DFT results

rev-vdW-DF2//r²SCAN+rVV10 predicts that the reaction 1/2 O2(g) → O(surface) on Rh(100) + 20.9 O/nm² (adsorbed on the bare surface) (lateral cell area of 1.15 nm²) (remark: r2SCAN+rVV10 missed its lab check; a rebuilt layer, which a real surface needn't reach; its electronic state is in doubt; r2SCAN+rVV10's magnetism here may be an artefact; this coverage is unstable against its neighbours, or a lower structure was missed) has an average reaction energy from zero to this coverage of -1.43 eV and a coverage-averaged reaction energy, 13.9 nm⁻² → this coverage of -0.93 eV.
HSE06 on r²SCAN geometries gives an O atom (bonded to 2 In and 1 Ga at 1.86 to 2.31 Å) in InGaZnO4 in the amorphous state (melt-quench model no. 3, without defects) (remark: such values missed their lab check; a learned potential made the glass) an oxygen-17 quadrupolar coupling C_Q of 3.86 MHz.
r2SCAN gives an In atom (bonded to 6 O; 3.64 Å from the defect) at an O vacancy holding one H (charge -1; as H on metal; the missing O was bonded to 1 In, 2 Ga and 1 Zn; nearest metals Zn at 1.5 Å, Ga at 1.8 Å, Ga at 2.1 Å, Zn at 2.6 Å and In at 3.6 Å) in amorphous 2:3:1 indium-gallium-zinc oxide (remark: such values missed their lab check, which had only other elements; a learned potential made the glass; metals trap two of the electrons, and in HSE06 such forms are almost never as stable as charge +1) a ¹¹⁵In C_Q of -164 MHz and an EFG tensor asymmetry of 0.73.
HSE06 gives the point defect Cl_O in polar orthorhombic zirconium oxide (Wyckoff 4a site, coordinated by 3 Zr and 1 O, mean neighbour distance 2.23 Å) (remark: the carriers may be the host's own; may be too deep; a charge may not be stable; this method missed its lab check on levels) a no-phonon line energy for hole trapping by the defect in charge state 0 of 4.97 eV, a lattice relaxation energy for hole capture by the 0 charge state of 0.78 eV, a mean energy of the phonons coupled to hole capture by a centre of charge 0 of 68 meV, a lower bound on the Huang–Rhys factor S for hole capture in charge state 0 of 11.5, a classical activation barrier to radiationless hole capture at a centre of charge 0 of 5.58 eV and a peak emission energy E_em for hole capture at charge 0 (if radiative) of 4.18 eV.
r2SCAN gives an extra Na atom in amorphous Si3N4 (charge +1, mean over cells) (remark: a learned potential made the glass; the guest binds to a flaw of the glass in some cells) a Bader atomic charge of Na at the migration starting point of 0.87 e, a net spin moment at the start of migration of 0 μ_B, a NN distance of Na (initial state, IS, of the migration path) of 2.32 Å and a strain energy of the glass in the initial state of migration of 0.41 eV.
HISS + transition-state theory with r²SCAN prefactors gives interstitial H in amorphous In-Zn oxide (In:Zn = 1:3) (153-atom sample no. 3) (remark: a learned potential made the glass; the activation energy is too high, to judge by measurements) an Arrhenius activation energy of the defect diffusivity (q = +1, 100–400 °C) of 1.54 eV and a lg(D_0 / cm² s⁻¹), charge state +1, Arrhenius fit over 100–400 °C of -1.0.
rev-vdW-DF2//r²SCAN+rVV10 predicts that Mo(CO)6 adsorbed on a full inhibitor layer of ethanol (bound by EtOH → C2H5O* + ½ H2; 5.9 per nm²) on bare Mo(110) (1.54 nm² cell) (remark: not checked against measurements) has an adsorption energy for molecular (undissociated) adsorption, negative if favourable of -0.37 eV.
HSE06 ΔSCF on r²SCAN+rVV10 geometries gives a Cl atom (in BClH2N; bonded to B) of the adsorbed product of the step O-BCl2* + NH3 → O-BCl(NH2)* + HCl (earlier: BCl3 binds at O-H and loses Cl as HCl) on α-cristobalite SiO2(101) with 4.9 single silanols per nm² (coverage 0.61 per nm²) (remark: not checked against measurements; the product may have lower forms) a Cl 2p3/2 core-electron binding energy shift (ΔCEBE) relative to Cl bound to B in an isolated BCl3 molecule of -1.06 eV.
ωB97M-V/SMD//B3LYP-D4 gives the third transition state for cleavage of the V–O bond in the V2O5 cluster model VO(OH)2-OVO(OH)2 by HF2⁻ in aqueous solution (3 further explicit waters, etchant at 1 mol/L, a path on which the metal first binds the new group; at this point: V-O breaks) a Wiberg bond index of the V–O bond to the leaving group of 0.12, an intrinsic atomic orbital (IAO) charge on the V center of 1.51 e and an intrinsic atomic orbital (IAO) charge of the departing oxygen of -0.66 e.
r²SCAN ΔSCF on HSE06 geometries gives a Ge atom (bonded to 3 Si at 2.38 to 2.40 Å and 1 Ge at 2.44 Å; 6.6 Å into the Si0.75Ge0.25 from the interface) in a stack of nitrided SiO2 on Si0.75Ge0.25(110) strained to Si (remark: atoms' shifts narrowly missed their lab check; one small model of the interface) a Ge 2p binding energy shift relative to the average inside the Si0.75Ge0.25 layer of 0.03 eV.
detailed balance with unit sticking on r²SCAN+rVV10//rev-vdW-DF2 predicts that CH3Br adsorbed on Si-terminated TiSi(210) (axes b < c < a) (remark: the same calculation in rev-vdW-DF2 missed its lab check on binding energies) has a log10 k_des(200 °C) in s⁻¹ of 6.9, a log10 k_des(300 °C) in s⁻¹ of 8.3 and a log10 k_des(400 °C) in s⁻¹ of 9.2.
PBEsol gives indium monoarsenide [F-43m] (tensile axis ∥ [111], all other σ_ij = 0) (remark: not checked against measurements) an engineering strain corresponding to the ideal tensile strength of 17.5 %.